DFT results

Formula	Space group	Theory	Remark	Top optical phonon [cm⁻¹]
CMoW	#109	r²SCAN	without LO-TO splitting	727